| crystal | space group | system | theory | remark | result |
|---|---|---|---|---|---|
| (103) TbIrGe₂ surface | Immm | TbGe₂-terminated, with 2 Ge beneath | r²SCAN | - | tensile surface stress τ averaged over in-plane directions 1.7 N/m |
| zinc-blende GaSb | F4̄3m | Ga vacancy defect | HSE06 | shallow levels aren't counted | upper limit of the stable charge-state range -1 e; lower limit of the stable charge-state range -3 e |